Calculations on thermal ALD of ZrSi2 on Si-terminated ZrSi2(021) (axes c < a < b) from Zr(CH3O)(MeCp)2(CH3), then SiH3N(CH3)2 (doses: 10 Pa for 2 s then 100 Pa for 10 s, with 5 s purges) with a mean-field microkinetic model on r²SCAN+rVV10//rev-vdW-DF2 (worse than guessing on published processes) (remark: this model missed its lab check; the model has no sink for the precursor's carbon, so any that stays limits growth; no growth of ZrSi2, with solid Si3N4 favoured; that may be false, as this functional puts deposition too far uphill) yield a net growth per cycle of silicon at a deposition temperature of 200 °C of 0.00 atoms/nm², a net growth per cycle of zirconium at a deposition temperature of 200 °C of 0.00 atoms/nm², a net growth per cycle of silicon at a deposition temperature of 300 °C of 0.00 atoms/nm² and a net growth per cycle of zirconium at a deposition temperature of 300 °C of 0.00 atoms/nm².
With ωB97M-V/SMD//B3LYP-D4, we obtain for the aqueous cleavage of the Sn-O bond of Sn(OH)3-OZn(OH)(H2O)2 (a cluster model of an oxide of In, Ga, Zn or Sn, such as IGZO or ITO) by acid hydrolysis with H3O⁺ (hydrolysis reaction, 3 additional explicit waters, etchant concentration 1 mol/L) (remark: this method missed its lab check; the metal has fewer neighbors than in many solids, so may react far more easily than its film; the metal may hold too few waters; ωB97M-V's barriers on metals are below measured ones; forms with a further bridge, which can be much lower, were left out) a gas-phase electronic energy component of the Gibbs free energy of activation at 25 °C of 71.7 kJ/mol, a continuum solvation contribution to the Gibbs energy of activation at 25 °C of -15.6 kJ/mol, a ΔZPE‡ at 25 °C of -7.3 kJ/mol, a thermal enthalpy term ΔH‡_therm of the Gibbs energy of activation at 25 °C of -4.3 kJ/mol and an entropy term (-TΔS) of the free energy barrier at 25 °C of 8.9 kJ/mol.
With ωB97M-V//ωB97X-D3(BJ), we obtain for the gas-phase ligand exchange In(CH3)3 + TiCl4 → In(CH3)2Cl + Ti(CH3)Cl3 (remark: not checked against measurements; part of the path wasn't followed, so the barrier may be higher) a H(TS) − ΣH(isolated reactants) at 298 K for the singlet path of 1.4 kJ/mol.
Calculations on the reaction O-H* + AlBr3 → O-AlBr2* + HBr (first ligand exchange) on α-cristobalite SiO2(101) with 4.9 single silanols per nm² (1.63 nm² cell) with rev-vdW-DF2//r²SCAN+rVV10 (remark: r2SCAN+rVV10 missed its lab check on barriers; a lower path may exist) yield a reaction barrier with respect to the adsorbed initial state of 0.59 eV, a transition-state energy relative to the separated reactants of -0.93 eV and an activation barrier for the reverse reaction, starting from the adsorbed products of 0.55 eV.